Calculated properties

Formula; Symmetry; Case; Functional; Remark; Configurational energy relative to the ordered P-1 structure containing 0% unlike pairs [meV/atom]
CuMoSe4; P1; 67% unlike-species pairs, P1 ordering; HSE06 hybrid DFT; doubtful: it includes the strain energy of another functional's geometry; 42.48